formula	symmetry	case	functional	remark	work function [eV]
Co3Al	Fm-3m	(110) surface, 7.9 Å film	GGA-PBEsol	-	4.96
tetragonal intermetallic SrAg2Zn2 (100) surface	P4/nmm	d_slab = 8.9 Å	BEEF-vdW	-	3.59
rhombohedral Cr2AlC (chromium aluminum carbide)	R-3m	(11-20)-oriented surface, d_slab = 4.2 Å	HSE12s	doubtful	4.12
intermetallic TiAg	-	slab cut parallel to the (101) plane, ≈14 Å thick, Ag → Cu substitution at the outermost Ag sites	HSE	-	4.17
tetragonal zirconium titanium silicide (Zr2TiSi2)	P4/mbm	(100)-oriented surface, d_slab = 13.6 Å	GAM	-	3.39
tetragonal lanthanum iridium gallium germanide (LaIr2GaGe)	P4/nmm	(100)-oriented surface, d_slab = 6.3 Å	HSE	-	3.91
Mg3PtPd2	P4/mmm	(110) surface, 12.7 Å film	HSE	-	4.00
tetragonal zirconium niobium nitride (ZrNb2N)	P4/nmm	(100)-oriented surface, d_slab = 4.9 Å	r²SCAN	-	3.39
La3AuGa2	P4/mmm	(110) surface, 10.6 Å film	r²SCAN	-	2.81
monoclinic intermetallic Fe4Pt3Pd2 (001) surface	C2/m	d_slab = 7.7 Å	BEEF-vdW	-	5.04
tetragonal intermetallic SrPd2ZnAl (100) surface	I-4m2	d_slab = 8.3 Å	LDA	-	4.01
monoclinic Y6AsSe5 (010) surface	C2/m	d_slab = 6.0 Å	HSE12s	-	2.58
VWSn	I4/mmm	(110) surface, 8.9 Å film	WC	doubtful	4.53
tetragonal intermetallic SrPd2InSn (100) surface	P4/nmm	d_slab = 9.3 Å	r²SCAN	-	3.78
monoclinic Y6CSe3S2 (010) surface	C2/m	d_slab = 11.6 Å	r²SCAN	-	2.72
intermetallic Ti2Pd2Ag	-	slab cut parallel to the (100) plane, with a thickness of about 15 Å, orientation given in the ordered crystal's own axes	GGA-PBEsol	doubtful: the cells may be in different spin or electronic states, so their differences needn't come from the stated change	3.97